Calculated properties

formula & space group & theory & result \\
\hline
C16H32N2O9 & C2 & r2SCAN+rVV10 & minimum H–O interatomic distance 0.98 angstrom; minimum C–H interatomic distance 1.09 angstrom; minimum C–N interatomic distance 1.48 angstrom \\
ZrTi4Mn5 & P4/mmm & r2SCAN & minimum Ti–Mn interatomic distance 2.60 angstrom; minimum Zr–Mn interatomic distance 2.95 angstrom \\
Cu5Sb2 & Ibam & r2SCAN & nearest-neighbour spacing d(Cu–Cu) 2.56 angstrom; minimum Cu–Sb interatomic distance 2.69 angstrom \\
Ac2MgHfO6 & P2_1/c & r2SCAN & minimum Hf–O interatomic distance 2.08 angstrom; minimum Mg–O interatomic distance 2.10 angstrom; minimum Ac–O interatomic distance 2.51 angstrom \\
PrNdNb2O8 & I-4 & r2SCAN & minimum Nb–O interatomic distance 1.87 angstrom; minimum Nd–O interatomic distance 2.46 angstrom; minimum Pr–O interatomic distance 2.47 angstrom \\
CuAsF6 & C2/m & r2SCAN & minimum As–F interatomic distance 1.77 angstrom; minimum Cu–F interatomic distance 2.13 angstrom \\
KLiMoCl6 & Cc & r2SCAN+U+rVV10 & minimum Mo–Cl interatomic distance 2.36 angstrom; minimum Li–Cl interatomic distance 2.48 angstrom; minimum K–Cl interatomic distance 3.05 angstrom \\
MgPd15Bi4 & P4/mmm & r2SCAN & minimum Mg–Pd interatomic distance 2.78 angstrom; nearest-neighbour spacing d(Pd–Pd) 2.78 angstrom; minimum Pd–Bi interatomic distance 2.81 angstrom \\